Computed values

Crystal, Symmetry, Theory, Remark, Formation energy [eV/atom], experimental value
Sc2Sn2O7, Fd-3m, PBEsol, doubtful, -2.52, -
Cu2HgSnO4, I-42m, SevenNet-0 (machine-learned potential), -, -0.68, -
NiCu, P4/nmm, r²SCAN, doubtful: it includes the strain energy of another functional's geometry, 0.04, -
Pb2SnTiO6, Pmm2, r²SCAN+rVV10, doubtful: it includes the strain energy of another functional's geometry, -2.11, -
tetragonal Mo5Si3, I4/mcm, PET-OMat-S (machine-learned potential), -, -0.28, formation enthalpy -0.402 eV/atom (298 K)
Sr2ZrRuO6, C2/m, PBE, -, -2.55, -
La2YAl3O9, P-3m1, SevenNet-l3i5 (machine-learned potential), -, -3.27, -
LaYO3, P3m1, LDA, doubtful: it includes the strain energy of another functional's geometry, -3.77, -